Simulation summary

According to GAM, Ag4TiTe4 (I-42m, No. 121) ((110) biaxial strain, ε = -4.5%) has a cell volume per atom of 31.2 Å³/atom. According to r²SCAN, InGaGe2O7 (Imma, No. 74) (remark: doubtful) has a directional harmonic mean hole mass ⟨1/m_h*⟩⁻¹ of 1.746 mₑ. At the GGA-PBEsol level, Zr3TiN (Pm-3m) shows a bulk modulus of 150 GPa. According to GGA-PBEsol, NaLi2BrI2 (I4/mmm, No. 139) (at 3 gigapascals) (remark: without LO-TO splitting) has a highest-frequency Γ mode without LO–TO splitting of 223 1/cm.